Computed values

Compound  System  Functional  Remark  min. Zr-N bond distance [Å]  Largest bonded Zr–N distance [Å]  Zr(adsorbate)-Si(surface) bond distance [Å]  Height h above the top non-H atom of the adsorbate-free slab [Å]
H/Si(100)-(2×1) (1 ML, one H per dimer atom)  Zr atom (in C6H18N3Zr; bonded to 3 N, and to Si of the surface) of the adsorbed product of the step Si-H* + Zr(NMe2)4 → Si-Zr(NMe2)3* + HNMe2, adsorption density 0.85 nm⁻²  r2SCAN+rVV10  the product may have lower forms  2.02  2.03  2.82  2.9